Calculated properties

PBE run on tetragonal BaTiO3 (space group P4mm), +2% biaxial strain in the (110) plane finished: theoretical VBM–CBM gap = 1.73 eV [measured: unstrained BaTiO3 (tetragonal, P4mm): band gap 3.3 eV]
GW (G0W0 from PBE) run on CdZnS2 (space group P3m1) finished: theoretical VBM–CBM gap = 2.42 eV
HSEsol run on BaSrTi2O6 (space group R3m), +1% biaxial strain in the (0001) plane finished: theoretical VBM–CBM gap = 3.57 eV [measured: Ba0.5Sr0.5TiO3 (alloy, Pm-3m): optical gap 3.96 eV (film)]
PBE0@PBE run on GaSbO₄ (gallium antimonate) (space group P3₁21, trigonal) finished: theoretical VBM–CBM gap = 4.63 eV